Calculated properties

* initially bare Mo(100), after adsorbing 10.1 Cl per nm², removal of one surface atom as MoCl5(g), 0.79 nm² cell: RPBE//r2SCAN+rVV10 (remark: not checked against measurements; an upper bound; r2SCAN+rVV10's magnetism here may be an artefact) energy cost of removal at the easiest site found, with any ligands abstracted from the surface 5.36 eV
* gas-phase dissociative ionization e⁻ + AlH(iPr) → Al(iPr) + H⁺ + 2 e⁻: CCSD(T)//ωB97X-D3(BJ) (remark: not checked against measurements) thermochemical threshold E_th(0 K) 15.57 eV
* amorphous HfO2 with 6.7 OH per nm², reaction O-H* + HfCl4 → O-HfCl3* + HCl at a full inhibitor layer of hexanethiol (bound by HexSH + OH* → C6H13S* + H2O; 4.2 per nm²), less one molecule per cell,, 1.19 nm² cell: r2SCAN+rVV10 (remark: not checked against measurements; one patch of a glass that a learned potential made) reaction energy from the separated reactants to the adsorbed products -1.31 eV
* gaseous Ir(C5Me5), name: (pentamethylcyclopentadienyl)iridium: B2GP-PLYP-D3(BJ)//ωB97X-D3(BJ) (remark: not checked against measurements; a ground state's spin is unsure) ionisation energy (vertical) 5.70 eV, adiabatic ionization energy (AIE) 5.58 eV, vertical first electron affinity 0.73 eV, AEA 0.85 eV
* zinc-blende GeSi (F-43m), interstitial W, ordered model, neutral: r2SCAN W self-force constant (same in all directions) 16.3 eV/Å²
* amorphous oxide with a metal composition of In:Ga:Zn = 4:2:3, O atom (bonded to 2 In and 1 Ga; 1.83 Å from the defect) at interstitial H (charge +1; as a hydroxyl; nearest metals In at 2.6 Å, In at 2.6 Å, In at 2.7 Å, Ga at 2.8 Å and In at 3.0 Å): r2SCAN (remark: such values missed their lab check; a learned potential made the glass) ¹⁷O QCC (C_Q) 4.42 MHz, η_Q 0.26
* CF2CCHC(CF2)OH adsorbed on θ-CuAl2(001) with Al termination: rev-vdW-DF2 (remark: this method missed its lab check on binding energies; some starts fell apart, so it may be short-lived) harmonic Gibbs free energy of adsorption at 10 Pa and 200 °C -1.73 eV, harmonic Gibbs free energy of adsorption at 10 Pa and 300 °C -1.40 eV, harmonic Gibbs free energy of adsorption at 10 Pa and 400 °C -1.07 eV
* the Ta adatom on Si/Ta-terminated CuAl2-type Ta2Si(110), ideal cut, lowest-energy termination: r2SCAN (remark: not checked against measurements; its lowest form is Ta on Si's site plus Si adatom; this ideal face wouldn't be stable in equilibrium) Vineyard hopping prefactor ν, [001] direction 40 THz, ν_imag at the saddle point (magnitude), along [001] 1.9 THz